Calculated properties

In$_{4}$Se$_{3}$S in Pm, 2D sheet, 1 layer
functional: PBEsol+D3(BJ)
remark: doubtful
E$_{vac}$ − E$_{VBM}$: 6.03 eV

K$_{2}$BrI in P4/mmm, (1 1 0) surface plane, 5.9 Å film
functional: PBE+rVV10L
E$_{vac}$ − E$_{VBM}$: 5.29 eV

BiSb$_{3}$SeTe$_{5}$ in Cm, 2D sheet, 1 layer
functional: DFT (LDA)
E$_{vac}$ − E$_{VBM}$: 5.22 eV

YSc2AlN4 in C2/m, (010) surface, 6.4 Å film
functional: DFT-PBEsol
E$_{vac}$ − E$_{VBM}$: 2.95 eV